{"compound": "disilicon dinitride oxide (Si2N2O)", "system": "N PKA, sinoite structure, axes c < b < a, PKA bonded to 3 Si, 200-atom supercell, 0 K, recoil about 3° off the line of one of its bonds, towards that neighbour, 3° from the nearest bond direction, 167° from the c axis, impact parameter 0.1 Å to the Si atom 1.7 Å ahead", "method": "r2SCAN molecular dynamics", "greatest kinetic energy of any other atom (after a recoil of 11.9 eV) [eV]": 6.0, "greatest kinetic energy of any other atom (after a recoil of 14.3 eV) [eV]": 7.6, "greatest kinetic energy of any other atom (after a recoil of 17.2 eV) [eV]": 9.5, "greatest kinetic energy of any other atom (after a recoil of 20.6 eV) [eV]": 11.9, "greatest kinetic energy of any other atom (after a recoil of 24.8 eV) [eV]": 14.8, "greatest kinetic energy of any other atom (after a recoil of 29.7 eV) [eV]": 18.4}
{"compound": "O vacancy near the Al2O3/In-terminated InP(001) interface", "system": "4.6 Å into the amorphous Al2O3 from interface 1, the upper cation-terminated (001) face of InP against Al2O3, at a site bonded to 3 Al", "method": "HSE06", "remark": "one site in one model; one charge is only metastable; a charge may be bound only by the small cell; a lower structure may be missing; this method missed its lab check; includes rebonding", "vertical level above valence band of InP (charge +1 to +2) [eV]": 0.36, "relaxation energy after the vertical transition (charge +1 to +2) [eV]": 2.46, "mass-weighted displacement ΔQ between the charge states (+2/+1) [amu^½ Å]": 9.8}
{"compound": "aluminum nitride (AlN)", "system": "Ca-on-Al substitution (Ca_Al), charge 0, spin 1/2, about Cs symmetry, nucleus: Al with 4 N at 1.86 to 1.90 Å, 1.9 Å from the atom with the most spin, mean of 2 alike", "method": "DD-PBE0 on HSE06 geometries", "quadrupole coupling eQVzz/h of ²⁷Al [MHz]": 6.26, "net spin on the atom (in its Voronoi cell) [electrons]": -0.005}
{"compound": "gold (Au)", "space_group": "Fm-3m", "system": "Be diffusing by the vacancy mechanism, occupying the Au lattice site, associated with a missing Au atom", "method": "r2SCAN", "Bader charge of Be (in the lowest state) [e]": 1.63, "magnetic moment of Be (in the lowest state) [μB]": 0, "relaxation volume (in the lowest state) [Å³]": -9.9, "shortest Be-Au distance (in the lowest state) [Å]": 2.32}
{"compound": "pristine monoclinic ZrO2(-111)", "system": "surface O atom (bonded to 2 Zr, and to C of the adsorbate; level with the adsorbate-free surface's top heavy atom) beside intact adsorbed EtCOOH, adsorbed at a surface density of 0.75 × 10¹⁴ per cm²", "method": "r2SCAN on r2SCAN+rVV10 geometries", "remark": "at best metastable, as a reacted form is lower; a bond of the surface opens", "Bader charge of O (ground state) [e]": -1.27, "Bader charge of O (with the core hole, counting its charge) [e]": -0.76}
{"compound": "otherwise H-passivated Si(001)-(2×1) surface", "system": "band of the Si-H stretch of SiH2 bonded to C and Cl (2 modes per cell) at the reacting site after the step SiH2Cl2(g) → SiH2Cl* + Cl* (at the two atoms of one dimer (bare Si and bare C)), in-plane cell area of 2.4 nm²", "method": "PBEsol", "remark": "not checked against measurements; the product may have lower forms", "infrared intensity (per cell, field normal to the surface) [km/mol]": 4.2}
{"compound": "clean GaN(10-10) slab", "system": "surface N atom (bonded to 3 Ga, and to Si of the adsorbate; 0.2 Å above the adsorbate-free surface's top heavy atom) beside intact adsorbed Si2Cl6, adsorbed at a surface density of 1.01 × 10¹⁴ per cm²", "method": "PBEsol ΔSCF on r2SCAN+rVV10 geometries", "remark": "its lab check passed, but had no case like this; partly dissociated, with a bond stretched by over 18%; at best metastable, as a reacted form is lower", "core-level N 1s binding energy (from the vacuum level of the adsorbate-free surface, calibrated to one measured line) [eV]": 402.98, "core-level N 1s binding-energy shift (relative to the substrate's own line) [eV]": 0.90}
{"compound": "polar Pca2₁ phase of ZrO2 with 6.25 cat.% La and 6.25 cat.% Nb", "system": "film orientation (001), +2% biaxial strain, single quasi-random Zr28La2Nb2O64 supercell, lowest unconstrained path located for switching 32 formula units", "method": "r2SCAN", "remark": "not checked against measurements; the path passes a structure below both polar states", "switching barrier [meV per formula unit]": 0.5}
{"compound": "otherwise clean InAs(001) with the β2(2×4) reconstruction", "system": "reaction C2H5* → C2H5(g) (desorption of a radical) at a surface In atom at the trench's edge, with a bare neighbouring As atom, 2.96 nm² surface cell", "method": "r2SCAN+rVV10", "length of the In-C bond before it breaks [Å]": 2.18}
{"compound": "amorphous oxide with a metal composition of In:Ga:Zn = 1:3:6", "system": "O atom (bonded to 4 Zn; 3.52 Å from the defect) at an O vacancy holding one H (charge -1; as H on metal; the missing O was bonded to 3 In and 1 Zn; nearest metals In at 2.1 Å, Zn at 2.3 Å, In at 2.4 Å, In at 2.4 Å and In at 3.1 Å)", "method": "r2SCAN", "remark": "such values missed their lab check; a learned potential made the glass; it may ionize in a larger cell; metals trap two of the electrons, and in HSE06 such forms are almost never as stable as charge +1; the sign means little, as η is near 1", "quadrupole coupling C_Q of ¹⁷O [MHz]": -2.02, "field-gradient asymmetry η": 0.98}
{"compound": "4H-silicon carbide", "system": "Ta-on-Si substitution (Ta_Si), 4H polytype, charge 0, spin 1/2, on the quasi-cubic site of Si, about C1 symmetry, nucleus: Ta with 5 C at 2.02 to 2.92 Å, part of the defect and with the most spin", "method": "DD-PBE0 on HSE06 geometries", "remark": "transition-metal guests' couplings missed their lab check; not fully relaxed; much of the isotropic part may be the PAW potential's error; the PAW potential made test molecules' isotropic parts too large; the orbital term is left out, and may be large; the isotropic part lacks core polarization", "isotropic ¹⁸¹Ta hyperfine coupling a [MHz]": -253}
{"compound": "reactant complex (RC) for Ti(CH3)Cl3 + CH3CH(CH3)OH → Ti(CH3CH(CH3)O)(CH3)Cl2 + HCl (protolysis, gas phase)", "system": "singlet spin state", "method": "ωB97X-D3(BJ)", "Ti-Cl distance (bond that the reaction breaks) [Å]": 2.26, "Ti-Cl Mayer bond order (bond that the reaction breaks)": 0.97, "H-O distance (bond that the reaction breaks) [Å]": 0.97, "H-O Mayer bond order (bond that the reaction breaks)": 0.93, "Ti-O distance (bond that the reaction forms) [Å]": 2.18, "Ti-O Mayer bond order (bond that the reaction forms)": 0.30}
{"compound": "zinc-blende-type AlN alloyed with Ga and Gd at cation fractions of 16.7% and 16.7%, respectively", "system": "zero stress, one Al32Ga8Gd8N48 special quasirandom structure (SQS)", "method": "r2SCAN+rVV10", "volume per cation site [Å³]": 23.35}
{"compound": "zinc-blende aluminium phosphide", "system": "Ta-on-Al substitution (Ta_Al), [defect] = 1×10²⁰ cm⁻³, q = +2, ignoring scattering from mobile carriers", "method": "HSE06 (partly with r2SCAN force constants) + T-matrix and Boltzmann transport", "remark": "the same calculation in r2SCAN missed its lab check on dopants that give free carriers; the defect's scattering is probably a little low; from a small supercell, whose images affect the defect strongly", "lattice thermal conductivity at 300 K (with only the defect's force-constant change) [W/(m K)]": 61.6}
{"compound": "near-interface V_Si-4H complex at SiO2 on Si0.75Ge0.25(110) coherently strained to Si", "system": "2.9 angstroms inside the Si0.75Ge0.25 from interface 1", "method": "r2SCAN", "remark": "one site in one model; includes a wider rearrangement of the stack; its rebonding leaves an atom further out short of a bond; not checked against measurements", "passivation reaction energy (negative if exothermic) exchanging atoms with H2 molecules (Fermi level at mid-gap of Si0.75Ge0.25) [eV]": -1.53}
{"compound": "the reaction AlI3* + CuCl* → AlClI3* + Cu* on Al/Cu-terminated θ-CuAl2(101)", "method": "optB88-vdW//rev-vdW-DF2", "remark": "the same calculation in rev-vdW-DF2 missed its lab check; the path's real top is probably higher; only an estimate, as no saddle converged; further bonds break past the saddle", "activation barrier from the separately adsorbed reactants [eV]": 0.45}
{"compound": "ordered Hf0.5Zr0.5O2", "space_group": "Pc", "system": "pair made of a Si-on-Hf substitution and a C-on-O substitution (Si_Hf–C_O), polar orthorhombic phase, Hf and Zr in alternate (001) planes, charge -1, spin 1/2, on the O site with 2 Hf and 2 Zr at a mean 2.19 Å, about C1 symmetry, nucleus: C with 1 Si at 1.87 Å, 2 Zr at 2.33 to 2.44 Å and 1 Hf at 2.35 Å, part of the defect and with the most spin", "method": "DD-PBE0 on HSE06 geometries", "remark": "this charge is never the stable one", "isotropic ¹³C hyperfine coupling a [MHz]": 55.0, "axial ¹³C hyperfine coupling b (A∥ = a + 2b) [MHz]": 59.8, "net spin on the atom (in its Voronoi cell) [electrons]": 0.698}
{"compound": "amorphous oxide with a metal composition of In:Ga:Zn = 2:1:2", "system": "O atom (bonded to 1 In and 3 Zn; 3.55 Å from the defect) at two interstitial H from a split H2 (charge 0; as one H on metal and a hydroxyl; the metals nearest to either H are Zn at 1.6 Å, In at 2.7 Å, In at 2.8 Å, Zn at 2.8 Å and In at 3.1 Å)", "method": "r2SCAN", "remark": "not checked against measurements; a learned potential made the glass; with the core hole its sign may differ", "initial-state O 1s binding-energy shift (relative to its element's mean in the defect-free film) [eV]": -0.08, "initial-state O 1s binding-energy shift (relative to the same atom without the defect) [eV]": 0.07}
{"compound": "CuAu-I Ga0.5Al0.5As", "system": "Sr-on-Ga substitution (Sr_Ga), ordered alloy, chemical potentials referenced to the elemental phases", "method": "HSE06", "remark": "a lower state may be missing; not checked against measurements", "formation energy with Fermi level in mid gap [eV]": 0.96, "most stable charge with Fermi level in mid gap [e]": -1, "formation energy with Fermi level at valence band top (charge +1) [eV]": 1.25, "formation energy with Fermi level at valence band top (charge 0) [eV]": 1.39, "formation energy with Fermi level at valence band top (charge -1) [eV]": 1.89}
{"compound": "prereaction complex for the ligand exchange Ta(CH3)2I3(g) + Al(CH3)3(g) → Ta(CH3)3I2(g) + Al(CH3)2I(g)", "system": "singlet spin state", "method": "ωB97X-D3(BJ)", "Al-I distance (bond that the reaction forms) [Å]": 2.89, "Al-I Mayer bond order (bond that the reaction forms)": 0.30}
{"compound": "amorphous In-Ga-O with In:Ga = 3:1", "system": "O atom (bonded to 3 In and 1 Ga; 3.71 Å from the defect) (the lower in coupling of 2 such) at interstitial H (charge -1; as a hydroxyl; nearest metals Ga at 2.3 Å, In at 2.6 Å, In at 2.8 Å, Ga at 3.0 Å and In at 3.3 Å)", "method": "LAK on r2SCAN geometries", "remark": "such values missed their lab check; a learned potential made the glass; the structure isn't a minimum in HSE06; it may ionize in a larger cell; metals trap two of the electrons, and in HSE06 such forms are almost never as stable as charge +1; includes a lasting rearrangement of the glass", "quadrupole coupling C_Q of ¹⁷O [MHz]": -1.41}
{"compound": "fluorinated (111) surface of cubic bixbyite In2O3, 3.4 F atoms/nm²", "system": "reaction In(OCH3)* + F* + CH3OH(g) → In(OCH3)2* + HF(g) at a top In atom (originally bonded to 3 O and 3 F), surface area of 1.78 nm² per cell", "method": "r2SCAN+rVV10", "remark": "not checked against measurements", "reaction energy of the ligand's uptake [eV]": 0.14}
{"compound": "amorphous In-Zn-O with In:Zn = 5:1", "system": "O atom (neighbours In at 2.06 Å (which has 5 O), In at 2.10 Å (5 O), In at 2.15 Å (6 O)), pristine structure from quench run 3", "method": "LAK ΔSCF on r2SCAN geometries", "remark": "not checked against measurements; a learned potential made the glass", "core-level O 1s binding-energy shift (relative to its element's mean in the defect-free film) [eV]": -0.08}
{"compound": "interstitial V in amorphous W64B20N16", "system": "relaxed from the largest voids, site-averaged", "method": "PBEsol on r2SCAN geometries", "remark": "not checked against measurements; a learned potential made the glass", "solution energy (against bulk V) [eV]": -0.65}
{"compound": "SiO2 on the polar faces of GaN", "system": "O atom (bonded to 1 Si at 1.59 Å and 1 Ga at 1.81 Å with an angle of 125°; 4.3 Å from the defect's centre; 1.0 Å into the amorphous SiO2 from the interface at the Ga face (0001) of GaN) at an N vacancy with added O (charge -1; 1.4 Å into the GaN from the interface at the Ga face (0001) of GaN) in a stack", "method": "HSE06", "remark": "one small model of the interface", "intrinsic-atomic-orbital (IAO) charge of O (ground state) [e]": -0.87}
{"compound": "atomic H on Si-terminated tetragonal MoSi2(112) with 2.4 (CH3)3CN per nm² preadsorbed", "system": "in-plane cell area 1.65 nm²", "method": "optB88-vdW//rev-vdW-DF2", "remark": "the same calculation in rev-vdW-DF2 missed its lab check on clean surfaces", "formation energy (against H2(g)) [eV]": -0.63}
{"compound": "isolated Pt adatom on monolayer WS2 under 1.5% biaxial tensile strain", "method": "transition-state theory on HSE06//r2SCAN+rVV10 with r2SCAN+rVV10's prefactor", "remark": "the same calculation in r2SCAN+rVV10 missed its lab check on barriers", "rate per path of hopping in the easiest direction (25 °C) [s⁻¹]": 3800, "rate per path of hopping in the easiest direction (100 °C) [s⁻¹]": 270000, "rate per path of hopping in the easiest direction (250 °C) [s⁻¹]": 3.4e+07, "rate per path of hopping in the easiest direction (400 °C) [s⁻¹]": 4.9e+08}
{"compound": "reaction Ru(PhEt)(chd)* → Ru(cyclo[CH2CHCHCHCHCH])(PhEt)* + H* on Ru(10-15) precovered with 5.9 CO per nm²", "system": "1.69 nm² cell, PhEt: ethylbenzene, chd: 1,3-cyclohexadiene", "method": "r2SCAN+rVV10//rev-vdW-DF2", "remark": "the same calculation in rev-vdW-DF2 missed its lab check on clean surfaces' barriers", "energy of the transition state relative to the gas-phase reactant [eV]": -5.07, "energy of the transition state less that on the clean surface, both relative to the gas [eV]": 0.84}
{"compound": "homogeneous gas-phase protolytic reaction between SiHCl3 and HBr producing SiHBrCl2 and HCl", "method": "r2SCAN-D4//ωB97X-D3(BJ)", "remark": "the same calculation in ωB97M-V missed its lab check on activation energies", "activation enthalpy at 298 K (from separated reactants, singlet path) [kJ/mol]": 137.3}
{"compound": "5-coordinate surface site on α-AlF3(01-12)", "system": "ligand transfer F* + BCl3 → Cl* + BFCl2, which hands Cl to a top Al atom (originally bonded to 5 F; already with 1 Cl in place of as many F), surface area of 1.92 nm² per cell", "method": "HSE06-D3(BJ)//r2SCAN+rVV10", "remark": "r2SCAN+rVV10 missed its lab check on barriers; a higher saddle may lie on the way; a more strongly bound state lies off this path; no saddle was found; other bonds change too; the ligand ends on another atom", "overall barrier (largest rise from any state to a later one, desorption included) [eV]": 0.41}
{"compound": "breaking of the V-O bond in a cluster model of V2O5, VO(OH)2-OVO(OH)2, by aqueous H2O2 along a pathway that preserves the latter's O-O bond", "system": "3 additional explicit H₂O, etchant at 1 mol L⁻¹, path starting with binding of the new group at the metal center", "method": "PBE0-D3(BJ)/SMD//B3LYP-D4", "remark": "this method missed its lab check; includes the metal's uptake of water; the metal may hold too few waters; forms with a further bridge, which can be much lower, were left out", "Gibbs energy of the second intermediate relative to the separated reactants (with the bond whole and a new group other than water on the metal, 25 °C) [kJ/mol]": 3.1, "Gibbs energy of the third transition state relative to the separated reactants (H transfer, 25 °C) [kJ/mol]": 18.5}
{"compound": "gas-phase dissociative ionization e⁻ + SiCl2(NMe2)2 → SiCl(NMe2)2 + Cl⁺ + 2 e⁻", "method": "CCSD(T)//ωB97X-D3(BJ)", "remark": "not checked against measurements", "thermochemical threshold energy at 0 K [eV]": 17.83}